We ran DFT (PBEsol) on Cl_i in zinc-blende silicon carbide (q = +1) (remark: from a small supercell, whose images affect the defect strongly) and found that its distance between Cl and its nearest C neighbour is 1.67 angstrom, its bond-stretching force constant k between Cl and its nearest C neighbor is 23.5 eV/Å², its distance between Cl and its nearest Si neighbour is 1.95 angstrom, its bond-stretching force constant k between Cl and its nearest Si neighbor is 23.0 eV/Å², its separation of chlorine from its 2nd nearest neighbouring carbon atom is 2.21 angstrom and its radial Cl–C force constant kr (2nd closest neighbouring C atom) is 6.7 eV/Å².